Calculated properties

Sr<sub>2</sub>NiIrGa<sub>4</sub> (Amm2, orthorhombic); r2SCAN meta-GGA; elastic constant C<sub>44</sub>: 20.9 GPa; elastic constant C<sub>55</sub>: 29.8 GPa; elastic constant C<sub>66</sub>: 59.6 GPa